Computed values

monoclinic YFeIn in C2/m, monoclinic, at a pressure of 8 GPa by r2SCAN → density of states within about 0.2 eV of the Fermi energy 0.655 states/eV per atom, spin polarization near E_F -10.99 %, max. atomic spin moment m_s 1.471 μ_B
LaV2 in P6/mmm by HISS (remark: not the ground state; doubtful) → density of states within about 0.2 eV of the Fermi energy 1.088 states/eV per atom, average v_F 3.850 10⁵ m/s
Zr3PbC in Cmcm by LDA → density of states within about 0.2 eV of the Fermi energy 0.505 states/eV per atom
tetragonal MnPtAu2 in P4/mmm, tetragonal by PBEsol+SOC (remark: not the ground state) → density of states within about 0.2 eV of the Fermi energy 0.255 states/eV per atom, max. atomic spin moment m_s 4.052 μ_B, maximum absolute m_orb over all atomic sites 0.037 μ_B
tetragonal HfRh6Sn in P4/mmm, tetragonal by LDA → density of states within about 0.2 eV of the Fermi energy 0.907 states/eV per atom
orthorhombic TaMoAsSb in Imm2, orthorhombic by r2SCAN → density of states within about 0.2 eV of the Fermi energy 0.387 states/eV per atom, average v_F 4.206 10⁵ m/s
trigonal TiCo2IrSi5 in P3m1, trigonal, under biaxial strain of +0.5% in the (0001) plane by rSCAN → density of states within about 0.2 eV of the Fermi energy 0.487 states/eV per atom
orthorhombic Sn3S in Pmm2, orthorhombic, (001) biaxial strain, ε_∥ = +3%, ε_⊥ = 0 by vdW-DF-cx (remark: doubtful: the k-mesh, or the interpolation on it, may be too coarse) → density of states within about 0.2 eV of the Fermi energy 0.421 states/eV per atom, average v_F 7.384 10⁵ m/s